Simulation summary

We ran r²SCAN on orthorhombic Pt3PdGe2 [Pmc21, no. 26] and found that its computed band gap is 0.0 eV.

We ran HSE06+D3(BJ) on a 2D slab of rhombohedral NpO2F2 [R-3m, no. 166] (1 monolayer) and found that its hole mass (harmonic mean over directions) is 5.242 m_e and its largest spin moment on one atom is 0.815 μB.